When a Zn atom (bonded to 3 O and 1 H; to 4 O without the defect; 1.72 Å from the defect) at an O vacancy holding one H (charge -1; as H on metal; the missing O was bonded to 2 In and 2 Zn; nearest metals Zn at 1.7 Å, Zn at 1.9 Å, In at 2.7 Å, In at 2.7 Å and Ga at 3.2 Å) in a-InGaZnO4 model prepared by cooling at 270 K/ps is calculated with r²SCAN (remark: such values missed their lab check; a learned potential made the glass; metals trap two of the electrons, and in HSE06 such forms are almost never as stable as charge +1; includes a lasting rearrangement of the glass), the ⁶⁷Zn C_Q is 28.2 MHz and the electric field gradient asymmetry parameter is 0.42.